First-principles data

Pd₂MgAs (Pnma), neutral Pd-on-Mg antisite (PdMg), calculated in a cell of 32 atoms
functional: DFT-PBEsol
DOS within ~0.4 eV of E_F: 0.371 states/eV per atom

Pd3Ni4 (R3m)
functional: DFT-r2SCAN
DOS within ~0.4 eV of E_F: 1.024 states/eV per atom
DOS spin polarization near E_F: -67.12 %
largest local magnetic moment (spin contribution): 1.070 μ_B